{"formula": "HfO2/SiO2 on Si0.75Ge0.25(001) strained to Si", "case": "Si dangling bond (backed by one Ge, one O and one Si) with added OH (charge 0; 0.2 Å into the amorphous SiO2 from the Si0.75Ge0.25/SiO2 interface at the channel's upper face; nearest its centre are O at 0.5 Å, H at 1.0 Å and Si at 1.3 Å) in a stack", "xc": "PBEsol on HSE06 geometries", "remark": "atoms' shifts narrowly missed their lab check; one small model of the interface; the alloy is an ordered stand-in", "Ge 2p ΔBE due to the defect (initial state, single atom, r = 4.8 Å from the defect centre) [eV]": -0.02}
{"formula": "SiO2 on Si0.75Ge0.25(001) pseudomorphic to Si", "case": "interstitial H (charge -1; 8.7 Å into the Si0.75Ge0.25 from the interface; nearest its centre are H at 0.0 Å, Si at 1.7 Å and Si at 2.4 Å) in a stack", "xc": "PBEsol on HSE06 geometries", "remark": "atoms' shifts narrowly missed their lab check; one small model of the interface; the alloy is an ordered stand-in", "Ge 2p ΔBE due to the defect (initial state, single atom, r = 4.4 Å from the defect centre) [eV]": -0.26, "Ge 2p ΔBE due to the defect (initial state, single atom, r = 4.5 Å from the defect centre) [eV]": -0.21}
{"formula": "GeO2 layer on the (001) surface of germanium", "case": "interstitial H (charge -1; 2.6 Å into the amorphous GeO2 from the interface; nearest its centre are H at 0.0 Å, O at 1.0 Å and O at 2.3 Å) in a stack", "xc": "PBEsol on HSE06 geometries", "remark": "atoms' shifts narrowly missed their lab check; one small model of the interface; atoms move off their sites; the H stays a proton, with its electrons on the stack's own atoms", "Ge 2p ΔBE due to the defect (initial state, single atom, r = 3.2 Å from the defect centre) [eV]": -0.03, "O 1s ΔBE due to the defect (initial state, single atom, r = 3.3 Å from the defect centre) [eV]": -0.16, "O 1s ΔBE due to the defect (initial state, single atom, r = 3.4 Å from the defect centre) [eV]": -0.29, "initial-state Ge 2p BE shift due to the defect for the atom with the 3rd highest of 3 distinct values 3.5 Å from its center [eV]": -0.16, "defect-induced Ge 2p BE shift without final-state effects (one atom 3.5 Å from the defect center, 2nd highest signed value of the 3 site types there) [eV]": 0.01, "initial-state ΔBE(Ge 2p) due to the defect (single atom, highest ΔBE of 3 site types 3.5 Å from defect center) [eV]": 0.12}